Computed values

According to PBE, LiCuIn₂Se₄ (I4̄) has a lattice parameter along the a axis of 5.929 angstrom, a cell length c of 11.90 angstrom, a calculated density of 4.892 g cm⁻³, an average nearest-neighbor distance of 2.511 angstrom, a shortest Se–X distance (X in the first shell) of 2.449 angstrom and a first-shell Se bond distance (max.) of 2.647 angstrom.